amorphous In-Zn-O with In:Zn = 5:1, In atom (bonded to 6 O at 2.08 to 2.32 Å), quenched sample no. 5, free of defects by HSE06 on r2SCAN geometries (remark: such values missed their lab check, which had only other elements; a learned potential made the glass) -> quadrupole coupling constant C_Q of ¹¹⁵In 209 MHz
amorphous In-Ga-O with In:Ga = 2:1, In atom (bonded to 6 O and 1 H; to 7 O without the defect; 2.29 Å from the defect) at an O vacancy holding two H (charge 0; as two H on metals; the missing O was bonded to 1 In and 2 Ga; nearest metals Ga at 2.0 Å, Ga at 2.1 Å, In at 2.4 Å, In at 2.9 Å and Ga at 3.6 Å) by HSE06 on r2SCAN geometries (remark: such values missed their lab check, which had only other elements; a learned potential made the glass) -> quadrupole coupling constant C_Q of ¹¹⁵In -199 MHz